Computed values

According to DFT-r2SCAN, an O atom (of a hydroxyl; neighbours Ga at 1.95 Å (which has 4 O), Zn at 2.02 Å (4 O), Zn at 2.25 Å (5 O); H at 0.979 Å; 0.98 Å from the defect) at interstitial H (charge -1; as a hydroxyl; nearest metals Ga at 2.3 Å, Zn at 2.5 Å, Zn at 2.5 Å, Zn at 2.5 Å and Ga at 2.6 Å) in amorphous InGaZnO_x (In/Ga/Zn molar ratio 4/2/3) (remark: such values missed their lab check; a learned potential made the glass; it may ionize in a larger cell; metals trap two of the electrons, and in HSE06 such forms are almost never as stable as charge +1; the sign means little, as η is near 1) has a ¹⁷O quadrupole coupling C_Q (eQV_zz/h) of 4.68 MHz and a η (EFG) of 0.84.
According to r2SCAN+rVV10//rev-vdW-DF2, the reaction AlCpCl2* → AlCl2* + (Cp)* on Al-terminated θ-CuAl2(001) (remark: the same calculation in rev-vdW-DF2 missed its lab check) has an E_TS − E_IS, with the adsorbed reactant as initial state of 0.33 eV and a saddle-point energy with respect to the gaseous reactant of -1.27 eV.
At the DFT-HSE06 level, Sn(Si) in beta-silicon nitride (#176) (minimum-energy configuration at every charge state) (remark: not checked against measurements) shows a ΔE_form at ε_vol = -1.5% (hydrostatic), q = -2, E_F at VBM of 236 meV, a ΔE_form at ε_vol = +1.5% (hydrostatic), q = -2, E_F at VBM of -249 meV, a formation enthalpy change of the defect in charge state -2 with -2% equibiaxial strain in the (001) plane, Fermi energy at the valence-band edge of 622 meV, a formation enthalpy change of the defect in charge state -2 with +2% equibiaxial strain in the (001) plane, Fermi energy at the valence-band edge of -742 meV, a strain-induced shift in formation energy for the lowest-energy defect orientation, uniaxial stress along [100], -1% strain, q = -2, E_F = E_VBM of -33 meV and a strain-induced shift in formation energy for the lowest-energy defect orientation, uniaxial stress along [100], +1% strain, q = -2, E_F = E_VBM of -236 meV.
According to RPBE//rev-vdW-DF2, D022 niobium trialuminide (#139) has a formation energy from the elements of -0.42 eV atom⁻¹.
At the ωB97M-V//ωB97X-D3(BJ) level, the gas-phase dissociation GeMe3(acac) → GeMe2(acac) + CH3 (acac: acetylacetonato) (remark: not checked against measurements) shows a bond dissociation energy at 0 K of 2.53 eV.
According to DFT-r2SCAN, a Zn atom (bonded to 4 O at 1.90 to 2.04 Å) in amorphous InGaZnO4 of low density (5.53 g/cm³) (defect-free, quenched sample 1) (remark: such values missed their lab check; a learned potential made the glass) has a ⁶⁷Zn quadrupolar coupling constant C_Q of -19.9 MHz and a η (EFG) of 0.66.
At the ωB97X-D3(BJ) level, gaseous LaCl2(OiPr)⁺ (doublet, cation of: dichloro(isopropoxo)lanthanum) shows a r(La-Cl) (center to ligand) of 2.532 angstrom, a La–O separation of 2.416 angstrom, a chlorine–lanthanum–chlorine angle of 111 °, a θ_min(Cl–La–O) of 93 ° and a max. bond angle Cl-La-O of 99 °.
At the ωB97M-V/C-PCM//B3LYP-D4 with no outer waters level, [CdCl2(H2O)4] + Cl⁻ = [CdCl3(H2O)3]⁻ + H2O in water (remark: the same calculation in ωB97M-V/SMD missed its lab check) shows a log stability constant (log₁₀ K) at 25 °C of 3.9.